Computed values

## rhombohedral Br6Li2SnV (#146)
HSE results
size of the largest magnetic moment inside any vanadium atomic sphere: 2.59 μ_B

## rhombohedral O4PaTh (#166)
HSE results
size of the largest magnetic moment inside any protactinium atomic sphere: 0.80 μ_B

## triclinic Cu2Fe3O24P6V (#1)
HSE results
size of the largest magnetic moment inside any iron atomic sphere: 4.04 μ_B
size of the largest magnetic moment inside any copper atomic sphere: 0.81 μ_B

## trigonal CeCl6InSr (#163)
HSE results
size of the largest magnetic moment inside any cerium atomic sphere: 0.98 μ_B

## monoclinic AuNb8Se20 (#12)
HSE results
size of the largest magnetic moment inside any niobium atomic sphere: 0.31 μ_B

## trigonal Na2O7V3 (#147)
HSE results
size of the largest magnetic moment inside any vanadium atomic sphere: 0.72 μ_B

## MnPtGeO6 (P-31c)
HSE results
size of the largest magnetic moment inside any manganese atomic sphere: 2.71 μ_B

## hexagonal FeO3Y (#185)
HSE results
size of the largest magnetic moment inside any iron atomic sphere: 3.91 μ_B
size of the largest magnetic moment inside any oxygen atomic sphere: 0.12 μ_B

## monoclinic F8InPd2 (#12)
HSE results
size of the largest magnetic moment inside any palladium atomic sphere: 0.31 μ_B

## monoclinic Cs2F12Mg3Mo (#12)
HSE results
size of the largest magnetic moment inside any molybdenum atomic sphere: 1.10 μ_B

## orthorhombic Cl8Li2SrU (#65)
HSE results
size of the largest magnetic moment inside any uranium atomic sphere: 1.86 μ_B

## Ba4Nd2Cu2O9 (P-4n2)
HSE results
remark: 4f moments left out
size of the largest magnetic moment inside any copper atomic sphere: 0.66 μ_B